Q: What does transition-state theory on HSE06-D3(BJ)//r²SCAN+rVV10 with a ωB97M-V cluster correction give for the etch step (*Ge)2(*GeH)Ge(OH) + H2O(g) → (*Ge)(*GeH)Ge(OH)2 + *GeH (H2O breaking the Ge-Ge back bond) on (OH + H)/Ge(100)-(2×1) (one pair on each dimer, every OH on the same side of the row) (at the Ge that starts bonded to O at 1.80, Ge at 2.44, Ge at 2.45 and Ge at 2.52 Å, whose 2.45 Å bond breaks, 1.28 nm² cell) (remark: r2SCAN+rVV10 missed its lab check on barriers)?
A: The log10 of the rate of passage through the TS in s⁻¹ per free site from the gas-phase reactant at 1 Torr and 25 °C is -16.5, the log10 of the rate of passage through the TS in s⁻¹ per free site from the gas-phase reactant at 1 Torr and 250 °C is -8.5, the log10 of the rate of passage through the TS in s⁻¹ per free site from the gas-phase reactant at 1 Torr and 600 °C is -4.1, the log base 10 of the per-second reaction rate constant of the adsorbed species at 25 °C is -16.2, the log base 10 of the per-second reaction rate constant of the adsorbed species at 250 °C is -4.0 and the log base 10 of the per-second reaction rate constant of the adsorbed species at 600 °C is 2.5.

Q: What does transition-state theory on HSE06-D3(BJ)//r²SCAN+rVV10 give for the reaction O-B(OEt)2* + H2O → O-B(OH)(OEt)* + EtOH (co-reactant's ligand exchange; following O-H* + B(OEt)3 → O-B(OEt)2* + EtOH; the grafted B is bonded to one O of the surface) on (101)-oriented alpha-cristobalite SiO2 with a silanol number of 4.9 OH/nm2 (all single silanols) (1.63 nm² cell) (remark: r2SCAN+rVV10 missed its lab check on barriers; the products lie above the transition state)?
A: The lg(r/s⁻¹) per vacant site for reaction from the gas phase at 100 °C and 1 Torr is 0.2, the lg(r/s⁻¹) per vacant site for reaction from the gas phase at 200 °C and 1 Torr is 0.3, the lg(r/s⁻¹) per vacant site for reaction from the gas phase at 300 °C and 1 Torr is 0.3, the lg(r/s⁻¹) per vacant site for reaction from the gas phase at 400 °C and 1 Torr is 0.4, the base-10 log of the elementary-step rate constant, in s⁻¹, from the adsorbed initial state at 100 °C is 2.7 and the base-10 log of the elementary-step rate constant, in s⁻¹, from the adsorbed initial state at 200 °C is 4.6.

Q: What does transition-state theory on rev-vdW-DF2//r²SCAN+rVV10 give for the reaction N-H* + TiBr4 → N-TiBr3* + HBr (first ligand exchange) on TiN(111), with a full layer of NH in the places of the next N (0.93 nm² cell) (remark: r2SCAN+rVV10 missed its lab check on barriers; a higher saddle may lie on the way; a lower path may exist)?
A: The log rate (base 10, s⁻¹ per free site) with the gas at 1 Torr as the initial state, at 200 °C is -0.7, the log rate (base 10, s⁻¹ per free site) with the gas at 1 Torr as the initial state, at 300 °C is -0.5, the log rate (base 10, s⁻¹ per free site) with the gas at 1 Torr as the initial state, at 400 °C is -0.3, the log10[k(100 °C)/s⁻¹], starting from the adsorbed state is -1.6, the log10[k(200 °C)/s⁻¹], starting from the adsorbed state is 1.3 and the log10[k(300 °C)/s⁻¹], starting from the adsorbed state is 3.1.

Task: estimate the transition-state theory on rev-vdW-DF2//r²SCAN+rVV10 result for the reaction O-H* + SiCl4 → O-SiCl3* + HCl (first ligand exchange) on a-InGaZnO4 slab with a surface OH concentration of 6.9 per nm² (1.16 nm² cell) (remark: r2SCAN+rVV10 missed its lab check on barriers; a higher saddle may lie on the way; one patch of a glass that a learned potential made).
Answer: lg(r/s⁻¹) per vacant site for reaction from the gas phase at 100 °C and 1 Torr 3.9, lg(r/s⁻¹) per vacant site for reaction from the gas phase at 200 °C and 1 Torr 3.3, lg(r/s⁻¹) per vacant site for reaction from the gas phase at 300 °C and 1 Torr 2.9, lg(r/s⁻¹) per vacant site for reaction from the gas phase at 400 °C and 1 Torr 2.7, base-10 log of the elementary-step rate constant, in s⁻¹, from the adsorbed initial state at 100 °C 5.8 and base-10 log of the elementary-step rate constant, in s⁻¹, from the adsorbed initial state at 200 °C 7.6

Task: estimate the transition-state theory on RPBE//r²SCAN+rVV10 result for the etch step (*N)2(*NH)SiF + H2O(g) → (*N)(*NH)SiF(OH) + *NH (H2O breaking the Si-N back bond (to *N)) on amorphous Si3N4 with F and NH surface densities of 4.3 and 4.3 nm⁻², respectively (at the Si that starts bonded to F at 1.59, N at 1.69, N at 1.80 and N at 1.84 Å, whose 1.84 Å bond breaks, 1.16 nm² cell) (remark: r2SCAN+rVV10 missed its lab check on barriers; its edge-sharing tetrahedra may be unusually reactive; one patch of a glass that a learned potential made; one site of one small amorphous model; the surface is metastable, as it has a lower form).
Answer: log10 of the rate of passage through the TS in s⁻¹ per free site from the gas-phase reactant at 1 Torr and 25 °C -21.0, log10 of the rate of passage through the TS in s⁻¹ per free site from the gas-phase reactant at 1 Torr and 250 °C -11.3, log10 of the rate of passage through the TS in s⁻¹ per free site from the gas-phase reactant at 1 Torr and 600 °C -6.0 and log base 10 of the per-second reaction rate constant of the adsorbed species at 25 °C -12.7

Q: What does transition-state theory on rev-vdW-DF2//r²SCAN+rVV10 give for the reaction O-AlMe(OiPr)* + H2O → O-Al(OH)(OiPr)* + CH4 (co-reactant's ligand exchange; following O-H* + AlMe2(OiPr) → O-AlMe(OiPr)* + CH4; the grafted Al is bonded to two O and one OH of the surface) on hydroxylated m-ZrO2(001) (7.5 bridging OH nm⁻²) (1.07 nm² cell) (remark: r2SCAN+rVV10 missed its lab check on barriers)?
A: The lg(r/s⁻¹) per vacant site for reaction from the gas phase at 200 °C and 1 Torr is 1.9, the lg(r/s⁻¹) per vacant site for reaction from the gas phase at 300 °C and 1 Torr is 1.8, the lg(r/s⁻¹) per vacant site for reaction from the gas phase at 400 °C and 1 Torr is 1.7, the base-10 log of the elementary-step rate constant, in s⁻¹, from the adsorbed initial state at 100 °C is 2.1, the base-10 log of the elementary-step rate constant, in s⁻¹, from the adsorbed initial state at 200 °C is 4.2 and the base-10 log of the elementary-step rate constant, in s⁻¹, from the adsorbed initial state at 300 °C is 5.6.

Q: What does transition-state theory on RPBE//r²SCAN+rVV10 give for the reaction O-SiH(NMe2)2* + H2O → O-SiH(NMe2)(OH)* + HNMe2 (co-reactant's ligand exchange; following O-H* + SiH(NMe2)3 → O-SiH(NMe2)2* + HNMe2; the grafted Si is bonded to one O of the surface) on hydroxylated monoclinic HfO2(-111), with 2.3 terminal OH and 2.3 bridging OH per nm² (1.31 nm² cell) (remark: r2SCAN+rVV10 missed its lab check on barriers; a higher saddle may lie on the way; the barrier may be largely the molecule's release from another site)?
A: The lg(r/s⁻¹) per vacant site for reaction from the gas phase at 300 °C and 1 Torr is -5.6, the lg(r/s⁻¹) per vacant site for reaction from the gas phase at 400 °C and 1 Torr is -4.6, the base-10 log of the elementary-step rate constant, in s⁻¹, from the adsorbed initial state at 100 °C is -6.1, the base-10 log of the elementary-step rate constant, in s⁻¹, from the adsorbed initial state at 200 °C is -2.3, the base-10 log of the elementary-step rate constant, in s⁻¹, from the adsorbed initial state at 300 °C is 0.2 and the base-10 log of the elementary-step rate constant, in s⁻¹, from the adsorbed initial state at 400 °C is 1.9.

Task: estimate the transition-state theory on r²SCAN+rVV10 result for the etch step *GaF + *NH + HF(g) → *GaF-F + *NH-H (HF splitting its H-F bond over GaF and NH) on (10-10) face of GaN with one F adsorbed on each topmost Ga site and one H on each topmost N site (0.99 nm² cell) (remark: not checked against measurements).
Answer: log10 of the rate of passage through the TS in s⁻¹ per free site from the gas-phase reactant at 1 Torr and 25 °C -15.0, log10 of the rate of passage through the TS in s⁻¹ per free site from the gas-phase reactant at 1 Torr and 250 °C -7.6, log10 of the rate of passage through the TS in s⁻¹ per free site from the gas-phase reactant at 1 Torr and 600 °C -3.6, log base 10 of the per-second reaction rate constant of the adsorbed species at 25 °C -14.8, log base 10 of the per-second reaction rate constant of the adsorbed species at 250 °C -3.2 and log base 10 of the per-second reaction rate constant of the adsorbed species at 600 °C 2.9

Q: What does transition-state theory on HSE06-D3(BJ)//r²SCAN+rVV10 with a ωB97M-V cluster correction give for the etch step (*Si)2(*SiH)Si• + CHF3(g) → (*Si)2(*SiH)SiF + CHF2(g) (the dangling bond taking F from CHF3) on Si(100)-(2×1), with one H on each dimer atom (1.18 nm² cell) (remark: r2SCAN+rVV10 missed its lab check on barriers; semilocal DFT tends to lower or remove radicals' barriers)?
A: The log10 of the rate of passage through the TS in s⁻¹ per free site from the gas-phase reactant at 1 Torr and 25 °C is -20.3, the log10 of the rate of passage through the TS in s⁻¹ per free site from the gas-phase reactant at 1 Torr and 250 °C is -10.3, the log10 of the rate of passage through the TS in s⁻¹ per free site from the gas-phase reactant at 1 Torr and 600 °C is -4.7, the log base 10 of the per-second reaction rate constant of the adsorbed species at 25 °C is -11.8 and the log base 10 of the per-second reaction rate constant of the adsorbed species at 250 °C is -1.1.

Task: estimate the transition-state theory on rev-vdW-DF2//r²SCAN+rVV10 result for the reaction H(g) + H* → H2(g) (abstraction by a radical) at a surface N adatom on H-terminated AlN(0001)-(2×2) with N adatoms (1.00 nm² cell) (remark: r2SCAN+rVV10 missed its lab check on barriers).
Answer: log rate (base 10, s⁻¹ per free site) with the gas at 1 Torr as the initial state, at 1100 °C 4.8, log rate (base 10, s⁻¹ per free site) with the gas at 1 Torr as the initial state, at 1350 °C 5.0 and log rate (base 10, s⁻¹ per free site) with the gas at 1 Torr as the initial state, at 1600 °C 5.1

Task: estimate the transition-state theory on HSE06-D3(BJ)//r²SCAN+rVV10 with a CCSD(T) cluster correction result for the etch step (*C)3Si• + NF3(g) → (*C)3SiF + NF2(g) (the dangling bond taking F from NF3) on 4H-SiC(0001), with one H on each top Si atom (0.98 nm² cell) (remark: this method missed its lab check on barriers; on the hexagonally stacked one of this polytype's two terraces; semilocal DFT tends to lower or remove radicals' barriers).
Answer: log10 of the rate of passage through the TS in s⁻¹ per free site from the gas-phase reactant at 1 Torr and 25 °C -1.0, log10 of the rate of passage through the TS in s⁻¹ per free site from the gas-phase reactant at 1 Torr and 250 °C 0.7, log10 of the rate of passage through the TS in s⁻¹ per free site from the gas-phase reactant at 1 Torr and 600 °C 1.8 and log base 10 of the per-second reaction rate constant of the adsorbed species at 25 °C 7.5

Task: estimate the transition-state theory on HSE06-D3(BJ)//r²SCAN+rVV10 result for the ligand transfer F* + GeCl4 → Cl* + GeFCl3, which hands Cl to a top Sc atom (originally bonded to 5 F) on ScF3(100) (5-fold-coordinated site) (1.62 nm² cell) (remark: r2SCAN+rVV10 missed its lab check on barriers; the products lie above the transition state).
Answer: lg(r/s⁻¹) per free surface site at 150 °C, starting from the gas at a pressure of 1 Torr 2.1, lg(r/s⁻¹) per free surface site at 250 °C, starting from the gas at a pressure of 1 Torr 1.7, lg(r/s⁻¹) per free surface site at 350 °C, starting from the gas at a pressure of 1 Torr 1.5, log10 of the kinetic constant in s⁻¹ for the adsorbed molecule passing over the barrier at 150 °C 8.8, log10 of the kinetic constant in s⁻¹ for the adsorbed molecule passing over the barrier at 250 °C 9.6 and log10 of the kinetic constant in s⁻¹ for the adsorbed molecule passing over the barrier at 350 °C 10.1

Q: What does transition-state theory on r²SCAN+rVV10 give for the reaction AsH3(g) → AsH2* + H* (dissociative adsorption; AsH2 goes to the Ga atom and H to the As atom) at two top atoms that face each other across a trough (bare Ga and bare As) on clean GaAs(110) surface (1.35 nm² cell) (remark: this method missed its lab check on barriers)?
A: The log rate (base 10, s⁻¹ per free site) with the gas at 1 Torr as the initial state, at 400 °C is 3.8, the log rate (base 10, s⁻¹ per free site) with the gas at 1 Torr as the initial state, at 550 °C is 3.6, the log rate (base 10, s⁻¹ per free site) with the gas at 1 Torr as the initial state, at 700 °C is 3.5, the log10[k(400 °C)/s⁻¹], starting from the adsorbed state is 9.6, the log10[k(550 °C)/s⁻¹], starting from the adsorbed state is 10.1 and the log10[k(700 °C)/s⁻¹], starting from the adsorbed state is 10.4.

Q: What does transition-state theory on RPBE//r²SCAN+rVV10 give for the etch step CH2F2(g) → CH2F (on 1 O and 1 Y) + F (on 3 Y) (CH2F2 breaking its C-F bond) on clean bixbyite Y2O3(111) surface (1.94 nm² cell) (remark: not checked against measurements)?
A: The log10 of the rate of passage through the TS in s⁻¹ per free site from the gas-phase reactant at 1 Torr and 250 °C is -9.6, the log10 of the rate of passage through the TS in s⁻¹ per free site from the gas-phase reactant at 1 Torr and 600 °C is -4.6, the log base 10 of the per-second reaction rate constant of the adsorbed species at 25 °C is -10.1 and the log base 10 of the per-second reaction rate constant of the adsorbed species at 250 °C is -0.1.

Task: estimate the transition-state theory on RPBE//r²SCAN+rVV10 result for the reaction PH3(g) → PH2* + H* (dissociative adsorption; PH2 goes to the In atom and H to the As atom) at two bonded surface atoms (bare In and bare As) on clean InAs(110) surface (1.57 nm² cell) (remark: r2SCAN+rVV10 missed its lab check on barriers).
Answer: log rate (base 10, s⁻¹ per free site) with the gas at 1 Torr as the initial state, at 400 °C -6.3, log rate (base 10, s⁻¹ per free site) with the gas at 1 Torr as the initial state, at 550 °C -4.6 and log rate (base 10, s⁻¹ per free site) with the gas at 1 Torr as the initial state, at 700 °C -3.4

Q: What does transition-state theory on RPBE//r²SCAN+rVV10 give for the reaction H2Se(g) → SeH* + H* (dissociative adsorption; SeH goes to the In atom and H to the P atom) at the two atoms of one dimer (bare In and bare P) on clean InP(001)-2×4 with heterodimers (2.77 nm² cell) (remark: r2SCAN+rVV10 missed its lab check on barriers)?
A: The lg(r/s⁻¹) per vacant site for reaction from the gas phase at 400 °C and 1 Torr is 2.2, the lg(r/s⁻¹) per vacant site for reaction from the gas phase at 550 °C and 1 Torr is 2.2 and the lg(r/s⁻¹) per vacant site for reaction from the gas phase at 700 °C and 1 Torr is 2.2.

Task: estimate the transition-state theory on r²SCAN+rVV10 result for the reaction H2O(g) → OH* + H* (dissociative adsorption; OH goes to the In atom and H to the Sb atom) at two bonded surface atoms (bare In and bare Sb) on clean InSb(110) (1.80 nm² cell) (remark: this method missed its lab check on barriers).
Answer: log rate (base 10, s⁻¹ per free site) with the gas at 1 Torr as the initial state, at 300 °C -4.1, log rate (base 10, s⁻¹ per free site) with the gas at 1 Torr as the initial state, at 400 °C -3.0, log rate (base 10, s⁻¹ per free site) with the gas at 1 Torr as the initial state, at 500 °C -2.2, log10[k(300 °C)/s⁻¹], starting from the adsorbed state -0.2, log10[k(400 °C)/s⁻¹], starting from the adsorbed state 1.7 and log10[k(500 °C)/s⁻¹], starting from the adsorbed state 3.2

Task: estimate the transition-state theory on RPBE//r²SCAN+rVV10 result for the reaction PH3(g) → PH2* + H* (dissociative adsorption; PH2 goes to the Ga atom and H to the Bi atom) at two bonded surface atoms (bare Ga and bare Bi) on clean GaAs(110) surface (1.35 nm² cell) (remark: r2SCAN+rVV10 missed its lab check on barriers; a higher saddle may lie on the way).
Answer: log rate (base 10, s⁻¹ per free site) with the gas at 1 Torr as the initial state, at 400 °C -7.1, log rate (base 10, s⁻¹ per free site) with the gas at 1 Torr as the initial state, at 550 °C -5.2 and log rate (base 10, s⁻¹ per free site) with the gas at 1 Torr as the initial state, at 700 °C -3.9

Task: estimate the transition-state theory on HSE06-D3(BJ)//r²SCAN+rVV10 result for the reaction PH3(g) → PH2* + H* (dissociative adsorption; PH2 goes to the Al atom and H to the Sb atom) at two bonded surface atoms (bare Al and bare Sb) on clean AlSb(110) surface (1.61 nm² cell) (remark: r2SCAN+rVV10 missed its lab check on barriers).
Answer: log rate (base 10, s⁻¹ per free site) with the gas at 1 Torr as the initial state, at 400 °C 0.5, log rate (base 10, s⁻¹ per free site) with the gas at 1 Torr as the initial state, at 550 °C 0.9, log rate (base 10, s⁻¹ per free site) with the gas at 1 Torr as the initial state, at 700 °C 1.3, log10[k(400 °C)/s⁻¹], starting from the adsorbed state 2.6, log10[k(550 °C)/s⁻¹], starting from the adsorbed state 4.5 and log10[k(700 °C)/s⁻¹], starting from the adsorbed state 5.8

Task: estimate the transition-state theory on rev-vdW-DF2//r²SCAN+rVV10 result for the etch step Cl2(g) → Cl (on 1 Ge) + Cl (on 1 O) (Cl2 breaking its Cl-Cl bond) on bare rutile GeO2(110) slab (1.07 nm² cell) (remark: not checked against measurements; sensitive to the slab's thickness).
Answer: log10 of the rate of passage through the TS in s⁻¹ per free site from the gas-phase reactant at 1 Torr and 25 °C -1.9, log10 of the rate of passage through the TS in s⁻¹ per free site from the gas-phase reactant at 1 Torr and 250 °C -0.4, log10 of the rate of passage through the TS in s⁻¹ per free site from the gas-phase reactant at 1 Torr and 600 °C 0.5, log base 10 of the per-second reaction rate constant of the adsorbed species at 25 °C -0.1, log base 10 of the per-second reaction rate constant of the adsorbed species at 250 °C 4.9 and log base 10 of the per-second reaction rate constant of the adsorbed species at 600 °C 7.5

Task: estimate the transition-state theory on ωB97M-V//r²SCAN+rVV10 result for the reaction O-H* + WF6 → O-WF5* + HF (first ligand exchange) on hydroxylated β-Ga2O3 substrate, (010) face, OH site density 5.8 nm^-2 (terminal) and 5.8 nm^-2 (bridging) (1.37 nm² cell) (remark: r2SCAN+rVV10 missed its lab check on barriers; a higher saddle may lie on the way; a lower path may exist).
Answer: log rate (base 10, s⁻¹ per free site) with the gas at 1 Torr as the initial state, at 300 °C 4.2 and log rate (base 10, s⁻¹ per free site) with the gas at 1 Torr as the initial state, at 400 °C 3.6

Q: What does transition-state theory on r²SCAN+rVV10 give for the etch step (*Ge)(*Si)(*SiH)GeH + HCl(g) → (*Ge)(*Si)GeHCl + *SiH2 (HCl breaking the Ge-Si dimer bond) on H-terminated Si0.5Ge0.5(100)-(2×1) with one H per dimer atom (at the Ge that starts bonded to H at 1.54, Si at 2.40, Si at 2.46 and Ge at 2.44 Å, whose 2.46 Å bond breaks, 1.22 nm² cell) (remark: this method missed its lab check on barriers; a lower path may exist; one random arrangement of the alloy)?
A: The log10 of the rate of passage through the TS in s⁻¹ per free site from the gas-phase reactant at 1 Torr and 25 °C is -17.5, the log10 of the rate of passage through the TS in s⁻¹ per free site from the gas-phase reactant at 1 Torr and 250 °C is -8.6, the log10 of the rate of passage through the TS in s⁻¹ per free site from the gas-phase reactant at 1 Torr and 600 °C is -3.7, the log base 10 of the per-second reaction rate constant of the adsorbed species at 25 °C is -11.6 and the log base 10 of the per-second reaction rate constant of the adsorbed species at 250 °C is -1.5.